{"formula": "magnesium pyrosulfate", "sg": "C2, no. 5", "xc": "DD-r2SCANH", "computed band gap [eV]": 11.02}